DFT results

| crystal | case | theory | r(Cu–O) for the bond being broken [Å] | MBO of the breaking Cu–O bond | r(Si–Cl) for the bond being broken [Å] | MBO of the breaking Si–Cl bond | r(Cu–Cl) for the bond being formed [Å] | MBO of the forming Cu–Cl bond |
|---|---|---|---|---|---|---|---|---|
| the transition state of the gas-phase ligand exchange Cu(P(CH3)3)(acac) + SiH2Cl2 → Cu(P(CH3)3)Cl + SiH2ClOC(CH3)(CHC(CH3)(O)) | singlet path; acac: acetylacetonate | ωB97X-D3(BJ) | 2.02 | 0.49 | 2.30 | 0.74 | 2.54 | 0.26 |